Calculated properties

- bare Rh(111), Cl atom (bonded to Mo) of intact adsorbed MoCl5, coverage 1.01 per nm²: r2SCAN ΔSCF on r2SCAN+rVV10 geometries (remark: its lab check passed, but had no case like this; includes a rearrangement of the slab; a charge-transfer final state, so the main line may lie higher) core-level Cl 2p3/2 binding energy (from the Fermi level, calibrated to one measured line) 197.25 eV
- amorphous InGaZnO4 with 6.9 OH per nm², band of the symmetric Si-Cl stretch of Cl bonded to Si (the 2nd highest in wavenumber of 3 such; one mode per cell) at the reacting site before the step O-H* + O-Si(SiCl3)Cl2* → (O)2Si(SiCl3)Cl* + HCl (earlier: Si2Cl6 binds at O-H and loses Cl as HCl; SiCl3 = trichlorosilyl), 1.2 nm² cell: r2SCAN+rVV10 (remark: such values missed their lab check in r2SCAN+rVV10; one small patch, and a learned potential made the glass) harmonic wavenumber 454 cm-1, harmonic wavenumber with D in place of H 453 cm-1
- amorphous In-Zn oxide (In:Zn = 1:1), 36 Zn atoms, defect-free, quenched sample 5: r2SCAN meta-GGA (remark: not checked against measurements; a learned potential made the glass) standard deviation over atoms of the initial-state Zn 1s shift 0.25 eV, lowest initial-state Zn 1s binding-energy shift (relative to their mean) -0.45 eV, highest initial-state Zn 1s binding-energy shift (relative to their mean) 0.60 eV
- amorphous InGaO_x (In/Ga = 2/1), O atom (bonded to 2 In and 2 Ga at 1.99 to 2.20 Å), undefected host, quenched structure no. 4: HSE06 on r2SCAN geometries (remark: such values missed their lab check; a learned potential made the glass) quadrupole coupling C_Q of ¹⁷O -2.82 MHz
- interstitial chlorine in amorphous indium gallium zinc oxide (In:Ga:Zn = 4:2:3): DD-PBE0 (remark: a learned potential made the glass; not checked against measurements; a lower hop is often missed; one hop doesn't show how mobile it is) standard deviation over sites of the lowest single-hop barrier (charge -1, Cl moves to another place) 0.31 eV
- monoclinic HfO2, (H_i + Mg_Hf) complex, net spin moment: 0 μB for charge +1, 1 μB for charge 0: r2SCAN meta-GGA (remark: one charge is never the lowest (negative U); such values missed their lab check) relaxation energy (charge 0, from the geometry of charge +1) 3.96 eV
- ZrC (space group Fm-3m, cubic), Ta_Zr center, element-rich limits at μi = μi(pure element) or where a vacancy formation energy reaches zero, other compounds neglected: RPBE on r2SCAN geometries (remark: not checked against measurements) solution energy (Zr-rich, Ta from bulk Ta) -0.80 eV, solution energy (C-rich, Ta from bulk Ta) -1.67 eV
- low-cristobalite SiO2 (101) facet terminated by single silanols at 4.9/nm², C atom (in C4H11GaN2; bonded to 3 H and N; one of 3 alike) of the adsorbed product of the step O-Ga(NMe2)2* + H → O-Ga(NMe2)(NMeCH2)* + H2 (earlier: Ga(NMe2)3 monomer binds at O-H and loses NMe2 as HNMe2), coverage = 0.61/nm2: HSE06 ΔSCF on r2SCAN+rVV10 geometries (remark: its lab check passed, but had no case like this; the product may have lower forms) core-level C 1s binding energy (from the vacuum level of the adsorbate-free surface, calibrated to one measured line) 291.50 eV
- the gas-phase protolysis HfCl3F + HCl → HfCl4 + HF: PBE0-D3(BJ)//ωB97X-D3(BJ) (remark: the same calculation in ωB97M-V missed its lab check on transition metals' reaction enthalpies) reaction enthalpy at 298 K 18.2 kJ/mol
- HfZrO4 (space group Pc, monoclinic), (Ti_Hf + F_O) complex, polar orthorhombic phase, Hf and Zr in alternate (001) planes, charge +2, spin 1/2, on the O site with 1 Hf and 2 Zr at a mean 2.11 Å, about C1 symmetry, nucleus: O with 2 Hf at 2.06 to 2.11 Å and 1 Zr at 2.19 Å, 2.78 Å from the atom with the most spin: HSE06 hybrid DFT isotropic ¹⁷O hyperfine coupling a -4.47 MHz, axial ¹⁷O hyperfine coupling b (A∥ = a + 2b) -4.57 MHz, quadrupole coupling eQVzz/h of ¹⁷O 1.05 MHz, field-gradient asymmetry η 0.57, net spin on the atom (in its Voronoi cell) 0.025 electrons, net s spin on the atom (in its PAW sphere) 0.001 electrons
- wurtzite GaN (space group P63mc), Ru on Ga's site, charge +2, spin 1/2, about Cs symmetry, nucleus: Ru with 4 N at 1.88 to 1.93 Å, part of the defect and with the most spin: DD-PBE0 on HSE06 geometries (remark: not checked against measurements) quadrupole coupling eQVzz/h of ¹⁰¹Ru 169 MHz
- OH⁻ attack on a SiF3-OSi(OH)3 cluster representing SiO2 with Si–O bond rupture in aqueous medium, etchant conc. 1 M, 4 added explicit waters, 2nd alternate to the lowest path located, associative type: ωB97M-V/C-PCM//B3LYP-D4 (remark: this method missed its lab check) Gibbs energy barrier at 25 °C (largest rise from the reactants or any minimum reached first) 67.6 kJ/mol
- monoclinic Ga2O3, Ir_Ga center, Ga site with O coordination number 6 and average bond distance 2.00 Å, supercell moment 1 μB for charge +1, 0 μB for charge 0: HSE06 hybrid DFT (remark: the host also self-traps holes; such barriers missed their lab check, and real ones can be far lower) classical capture barrier from the configuration-coordinate curves (hole capture at charge 0) 0.78 eV, Marcus capture barrier (hole capture at charge 0) 0.75 eV
- amorphous Ga-Zn oxide (Ga:Zn = 1:5), 10 non-hydroxyl O atoms (those within 4 Å of the defect) at interstitial H (charge +1; as a hydroxyl; nearest metals Zn at 2.5 Å, Zn at 2.6 Å, Zn at 2.6 Å, Zn at 2.7 Å and Zn at 2.7 Å): r2SCAN meta-GGA (remark: not checked against measurements; a learned potential made the glass; includes a lasting rearrangement of the glass; without the cell's charged background, about 0.2 eV higher per unit of positive charge) mean initial-state O 1s binding-energy shift (relative to the same atoms without the defect) 0.03 eV
- slab model of the orthorhombic Pbcn ZrO2 (100) surface (free-standing, 6 cation layers), 1 oxygen per 29 Å² of each face exchanged for 2 fluorine apiece, indices for lattice parameters 5.0, 5.6 and 5.2 Å: r2SCAN+rVV10 (remark: not checked against measurements; the Pbcn crystal isn't quite a minimum) spacing between cation layers 1 and 2 (counted from the surface, mean of both faces) 2.364 Å, spacing between cation layers 2 and 3 (counted from the surface, mean of both faces) 2.595 Å, spacing between cation layers 3 and 4 (counted from the surface, mean of both faces) 2.389 Å
- amorphous Ga-Zn oxide (Ga:Zn = 2:1), O atom (neighbours Ga at 1.87 Å (which has 4 O), Ga at 1.90 Å (4 O), Ga at 1.91 Å (4 O); 2.51 Å from the defect) at an O vacancy (charge 0; the missing O was bonded to 2 Ga and 1 Zn; nearest metals Ga at 1.6 Å, Zn at 1.8 Å, Ga at 2.3 Å, Ga at 2.5 Å and Zn at 3.4 Å), 1 eV broadening, energy scale calibrated to ZnO's measured peak: r2SCAN with half a core hole (remark: not checked against measurements; a learned potential made the glass) peak cross-section of the O K-edge absorption (1st of 3 peaks) 1.23 Mb, peak cross-section of the O K-edge absorption (2nd of 3 peaks) 1.18 Mb, peak cross-section of the O K-edge absorption (3rd of 3 peaks) 1.09 Mb
- h-BN (space group P63/mmc, hexagonal), B_N center, at the measured lattice, charge -1, spin 1/2, about C3v symmetry, nucleus: N with 3 B at 1.44 to 1.45 Å, 3.27 Å from the atom with the most spin, mean of 3 alike: HSE06 hybrid DFT net p spin on the atom (in its PAW sphere) 0.010 electrons
- bare Al(111), C atom (in C4H10AlO; bonded to H, O and 2 C) of the adsorbed product of the step AlMe2(OiPr) → AlMe(OiPr)* + Me*, coverage 0.91 per nm²: r2SCAN ΔSCF on r2SCAN+rVV10 geometries (remark: its lab check passed, but had no case like this; the product may have lower forms) core-level C 1s binding energy (from the Fermi level, calibrated to one measured line) 286.88 eV
- Ti5Si3 (space group P63/mcm, hexagonal), randomly placed Ti vacancies, 10% Ti-site defects, equivalent to 6.2 in every 100 lattice sites, spins initialized ferromagnetically: GGA-PBEsol (remark: relaxed without spin) density of states at the Fermi level 0.64 states/(eV atom)
- the reaction Al(N(CH3)2)2* + NiCl2* → Al(N(CH3)2)2Cl* + NiCl* on Al-terminated NiAl(100): harmonic transition-state theory on optB88-vdW//rev-vdW-DF2 (remark: the same calculation in rev-vdW-DF2 missed its lab check on barriers; the saddle is only one stage's, and another may be higher; DFT didn't follow the whole path) log10 of the forward rate constant in s⁻¹ (200 °C, per site at unit coverages) 7.3, log10 of the forward rate constant in s⁻¹ (300 °C, per site at unit coverages) 8.4, log10 of the forward rate constant in s⁻¹ (400 °C, per site at unit coverages) 9.3, log10 of the backward rate constant in s⁻¹ (300 °C, per site at unit coverages) 4.9
- substitutional Mo on the Al site at the Σ5(210)[001] symmetric tilt grain boundary of CsCl-type RuAl, GB solute coverage = 2.51 atoms nm⁻²: PBEsol + Landauer transport (remark: the same calculation in r2SCAN missed its lab check on pure metals' clean boundaries; the solute hardly binds there; the solute's site lies off the boundary plane; may not be converged) specific resistance added to the clean boundary's 0.34 fΩ m², specific resistance 2.04 fΩ m², mean electron reflection probability 73.2 %, Landauer conductance per area 0.3587 ×10¹⁵ S/m²
- reaction IrCp(CO)2(g) + 15/7 AlH(CH3)2(g) → IrAl(s) + 8/7 AlCp(g) + 2 CO(g) + 25/7 CH4(g): CCSD(T) with measured sublimation enthalpies and rev-vdW-DF2's formation energy of the solid reaction enthalpy at 298 K -2.74 eV
- cubic Y2O3 (space group Ia-3, cubic), (Vac_O + F_O) complex, charge 0, spin 1/2, about C1 symmetry, nucleus: Y with 5 O at 2.21 to 2.36 Å, 3.88 Å from the atom with the most spin: PBEsol on HSE06 geometries (remark: hardly checked against measurements for such a metal; the orbital term is left out, and may be large; the isotropic part lacks core polarization) isotropic ⁸⁹Y hyperfine coupling a 3.67 MHz, axial ⁸⁹Y hyperfine coupling b (A∥ = a + 2b) -2.57 MHz
- C-doped AlP (F-43m, 7.6×10²⁰ cm⁻³, 3.12% of Al sites substituted), periodic dopants in charge state q = 0, undoped lattice parameters from r2SCAN, w/o SOC: LAK on r2SCAN geometries (remark: not checked against measurements) calculated mean energy of the majority-spin impurity band in the gap (above the valence band edge) 1.76 eV, calculated bottom of the majority-spin impurity band in the gap (above the valence band edge) 1.49 eV, calculated top of the majority-spin impurity band in the gap (above the valence band edge) 1.84 eV, filling of the majority-spin impurity band in the gap 98 %, share on C of the majority-spin impurity band in the gap 23 %, share on C's neighbors of the majority-spin impurity band in the gap 42 %